{"formula": "lone iridium adatom at an A step on Ir(111) whose edge has ruthenium in every second site", "xc": "r²SCAN+rVV10", "remark": "this method missed its lab check on metal adatoms; the slab's magnetism may be an artefact; the added element's arrangement is assumed", "adatom binding energy at the foot of the step, relative to the free atom (negative if bound) [eV]": -7.136}
{"formula": "Rh(211) with adsorbed SiH₂Cl₂", "xc": "rev-vdW-DF2", "remark": "this method missed its lab check", "adsorption energy E_ads (negative = bound) [eV]": -0.89, "reaction energy to form it from the gases HCl, SiH₄ and H₂ [eV]": -2.48}
{"formula": "the reaction CC(O)CC(C)O* → CC(C)O* + CCO* on Mo(321)", "xc": "harmonic transition-state theory on RPBE//rev-vdW-DF2", "log10(kf/s⁻¹) at 200 °C": 1.7, "log10(kf/s⁻¹) at 300 °C": 3.8, "log10(kf/s⁻¹) at 400 °C": 5.3, "base-10 logarithm of the per-site reverse rate constant in s⁻¹ at 300 °C and unit coverages": 0.3}
{"formula": "the gas-phase dissociative electron attachment e⁻ + W(NtBu) → W + NtBu⁻", "xc": "CCSD(T)//ωB97X-D3(BJ)", "remark": "not checked against measurements; some of this molecule's thresholds have a large triples correction; a ground state's spin is unsure", "minimum energy thermochemically required for the reaction at 0 K [eV]": 5.25}
{"formula": "hafnon (HfSiO₄)", "case": "Mo atom occupying a Hf lattice site", "xc": "DD-RSH-CAM", "emission FWHM at 300 K for hole capture in charge state -1 [eV]": 0.79}
{"formula": "Ti(HBr)N adsorbed on N/Ti-terminated TiN(100)", "xc": "rev-vdW-DF2", "remark": "some starts fell apart, so it may be short-lived", "net Bader charge of the adsorbate [e]": -0.17, "adsorption-induced work function change at a coverage of one adsorbate per 1.07 nm² [eV]": 0.13, "highest harmonic wavenumber of the adsorbate [1/cm]": 1785}
{"formula": "Re₂Al", "sg": "I4/mmm, No. 139", "case": "off-center C on the Re site", "xc": "DFT (r2SCAN)", "relaxation volume V_rel calculated with a supercell of 216 lattice sites [Å³]": -0.3, "distance from the point-defect atom to the closest rhenium atom [Å]": 2.07, "displacement of the C defect atom from its site center [Å]": 1.23, "Bader net charge of the carbon atom forming the defect [e]": -1.47}
{"formula": "Ru(0001) with a 0.25 ML p(2×2) O overlayer in hcp hollow sites", "case": "reaction TiCl4 → TiCl3* + Cl* (dissociative adsorption), 1.01 nm² supercell", "xc": "r²SCAN+rVV10", "remark": "not checked against measurements", "E_ads before reaction (negative = bound) [eV]": -2.84, "energy of the product relative to the separated reactants [eV]": -2.67, "E_rxn at the most stable site found (product vs. separated reactants) [eV]": -2.95}
{"formula": "reaction SnCl(OH)₃(g) + e⁻ → Sn(OH)₃⁻(g) + Cl(g)", "xc": "CCSD(T)//ωB97X-D3(BJ)", "remark": "not checked against measurements", "minimum energy thermochemically required for the reaction at 0 K [eV]": 0.74}
{"formula": "a-SiO₂ with 4.1 surface OH sites per nm²", "case": "etch step (*O)SiF3 + HBr(g) → *OH + SiBrF3(g) (HBr breaking the last Si-O back bond; once the site has reacted with 2 HF), at the silicon atom originally bound to fluorine at 1.56, 1.57 and 1.57 Å and to oxygen at 1.60 Å, with the 1.60 Å bond being cleaved, 1.45 nm² slab model", "xc": "HSE06-D3(BJ)//r²SCAN+rVV10", "remark": "not checked against measurements; a better way to the gas may need less; one patch of a glass that a learned potential made; one site of one small amorphous model; the surface is metastable, as it has a lower form", "desorption energy E_des of the volatile product [eV]": 0.42}
{"formula": "MgO", "case": "S atom occupying an O lattice site, ground-state configuration in each charge state", "xc": "hybrid DFT (HSE06)", "remark": "the supercell may bias an open shell's anisotropy; not checked against measurements", "minimum principal component of the elastic dipole tensor, charge state +1, Fermi level at the valence band maximum (positive for expansion) [eV]": 12.1, "second-largest principal value of the elastic dipole tensor Pij at q = +1 with the Fermi level at the valence band edge (positive sign for expansion) [eV]": 17.0, "largest elastic dipole eigenvalue at charge +1, Fermi energy at the valence-band maximum (positive if the lattice expands) [eV]": 21.5}
{"formula": "low-density non-crystalline InGaZnO₄ (mass density 5.24 g/cm³)", "case": "O atom (bonded to 2 In and 1 Zn; 3.10 Å from the defect) at interstitial H (charge +1; as a hydroxyl; nearest metals Zn at 2.6 Å, Zn at 2.6 Å, In at 2.8 Å, In at 2.9 Å and Ga at 3.2 Å)", "xc": "LAK on r²SCAN geometries", "remark": "such values missed their lab check; a learned potential made the glass", "NQCC C_Q for ¹⁷O [MHz]": 5.01}